Computed values

formula	symmetry	system	functional	remark	energy of substitution [eV]
Cd2O4Sn	Pbam	substitutional Tl impurity at the Cd site, 1 in 8	r²SCAN+rVV10	-	1.79
Ge2IrNi3	Pmc21	substitutional Si impurity at the Ge site (next to 4 Ir and 5 Ni), 1 in 8	HSE06	-	-0.96
Mg4Au2Ag3	P-3m1	Hg substituting for Ag (14-fold site), 1 in 12	MS0	doubtful: it includes the strain energy of another functional's geometry	-0.11
Fe2Si	P-3m1	substitutional Sn impurity at the Si site, 1 in 12	BEEF-vdW	doubtful: it includes the strain energy of another functional's geometry	2.52
CNTi2	P-1	substitutional P impurity at the C site (site 1 of 2), 1 in 6	r2SCAN	-	2.03
Sn3GeSSe7	Cm	Te substituting for Se (site 6 of 7), 1 in 21	LDA	doubtful: it includes the strain energy of another functional's geometry	0.53
MgZn6Se5Te2	R3m	Sb substituting for Zn (site 2 of 6), 1 in 18	HSE06	-	2.88
MgPd2Pt	P4/mmm	substitutional Au impurity at the Pd site, 1 in 16	PBEsol	-	-0.03
NiPd2Sc4Zn	R-3m	substitutional Cd impurity at the Zn site, 1 in 4	MACE-MPA-0 (machine-learned potential)	-	0.34
Ag5Pd4	C2/m	substitutional In impurity at the Pd site (next to 8 Ag and 4 Pd), 1 in 16	BLYP	doubtful: it includes the strain energy of another functional's geometry	-0.51
orthorhombic O3SnSr	Pnma	substitutional K impurity at the Sr site, 1 in 8	PBEsol	-	4.85
GeO4Sr2	P21/c	substitutional Sn impurity at the Ge site, 1 in 4	r²SCAN+D3(BJ)	doubtful: it includes the strain energy of another functional's geometry	1.55
Ca2O4Sn	Pbam	substitutional H impurity at the O site (5-fold site), 1 in 32	PBEsol	-	5.07
Ag3Te2	P2	Li substituting for Ag (10-fold site), 1 in 18	r2SCAN	-	-1.36
Ge8SiSn3	P3m1	substitutional Al impurity at the Si site, 1 in 4	r2SCAN	doubtful	-0.29
BaO3Zr	I4/mcm	substitutional Y impurity at the Ba site, 1 in 8	r2SCAN	-	1.63
GePRu2Y	I4mm	substitutional Cu impurity at the Ru site, 1 in 10	r²SCAN+rVV10	-	1.44
AlMoV4	P4/mmm	substitutional Tl impurity at the Al site, 1 in 4	vdW-DF-C09	doubtful: it includes the strain energy of another functional's geometry	1.69
Ge2Si7Sn	Imm2	substitutional Co impurity at the Si site (site 4 of 7), 1 in 35	optPBE-vdW	doubtful: it includes the strain energy of another functional's geometry	1.24
Na2CdSnCl6	R3	Se substituting for Cl (site 1 of 2), 1 in 24	PBEsol	-	2.37
CdN2Si	Pna21	substitutional P impurity at the N site (site 2 of 2), 1 in 16	PBEsol	-	2.17
TiP-type PZr	-	substitutional S impurity at the P site (site 1 of 2), 1 in 16	r2SCAN	-	-0.24
CdF6LiRb2	Fm-3m	substitutional Mg impurity at the Li site, 1 in 4	r2SCAN	-	-5.70
F6K2Tc	P-3	substitutional Na impurity at the K site, 1 in 6	vdW-DF-cx	doubtful: it includes the strain energy of another functional's geometry	0.86